Simulation summary

Crystal  Symmetry  Method  Result
CaPdAl2  Cmcm  r²SCAN  field gradient Vzz (Ca) -2.77 ×10²¹ V/m²; field gradient's asymmetry (Ca) 0.98; quadrupole coupling size (Ca) 2.73 MHz; highest NQR line (Ca) 0.525 MHz; field gradient Vzz (Pd) 7.90 ×10²¹ V/m²; field gradient's asymmetry (Pd) 0.36
La2SiTe  P6_3/mmc  r2SCAN+rVV10  field gradient Vzz (La) -1.16 ×10²¹ V/m²; field gradient's asymmetry (La) 0.00; quadrupole coupling size (La) 5.78 MHz; highest NQR line (La) 1.24 MHz; field gradient Vzz (Si) 0.32 ×10²¹ V/m²; field gradient's asymmetry (Si) 0.00
B2SO6  Ibam  r²SCAN  field gradient Vzz (B) -1.79 ×10²¹ V/m²; field gradient's asymmetry (B) 0.47; quadrupole coupling size (B) 1.76 MHz; highest NQR line (B) 0.910 MHz; field gradient Vzz (S) 3.11 ×10²¹ V/m²; field gradient's asymmetry (S) 0.28
Na2CO3  P63/mmc  r²SCAN  field gradient Vzz (C) 3.22 ×10²¹ V/m²; field gradient's asymmetry (C) 0.00; field gradient Vzz (O) -11.9 ×10²¹ V/m²; field gradient's asymmetry (O) 0.96; quadrupole coupling size (O) 7.39 MHz; highest NQR line (O) 1.97 MHz
U2Pt2In  P4/mbm  r²SCAN  field gradient Vzz (In) 3.10 ×10²¹ V/m²; field gradient's asymmetry (In) 0.71; quadrupole coupling size (In) 57.8 MHz; highest NQR line (In) 9.23 MHz
CaTi4Ir5  P4/mmm  r²SCAN  field gradient Vzz (Ca) -4.78 ×10²¹ V/m²; field gradient's asymmetry (Ca) 0.00; quadrupole coupling size (Ca) 4.71 MHz; highest NQR line (Ca) 1.01 MHz
CuMgInF6  P4_2nm  r²SCAN  field gradient Vzz (Cu) 1.59 ×10²¹ V/m²; field gradient's asymmetry (Cu) 0.18; quadrupole coupling size (Cu) 8.47 MHz; highest NQR line (Cu) 4.26 MHz; field gradient Vzz (Mg) 0.65 ×10²¹ V/m²; field gradient's asymmetry (Mg) 0.50
K2CuMnSe4  Fddd  r2SCAN+rVV10  field gradient Vzz (Se) 15.3 ×10²¹ V/m²; field gradient's asymmetry (Se) 0.94
ZrCo3Al2  P4/mmm  r²SCAN  field gradient Vzz (Zr) 7.05 ×10²¹ V/m²; field gradient's asymmetry (Zr) 0.39; quadrupole coupling size (Zr) 30.0 MHz; highest NQR line (Zr) 8.74 MHz; field gradient Vzz (Al) -0.54 ×10²¹ V/m²; field gradient's asymmetry (Al) 0.22
HfZrCu2Ga2  P-6m2  r²SCAN  field gradient Vzz (Ga) 8.67 ×10²¹ V/m²; field gradient's asymmetry (Ga) 0.00; quadrupole coupling size (Ga) 35.8 MHz; highest NQR line (Ga) 17.9 MHz
Sb2Se  C2/m  r2SCAN+rVV10  field gradient Vzz (Se) 18.9 ×10²¹ V/m²; field gradient's asymmetry (Se) 0.28
Sr6Sn2NS  Fm-3m  r2SCAN+rVV10  field gradient Vzz (S) 0.00 ×10²¹ V/m²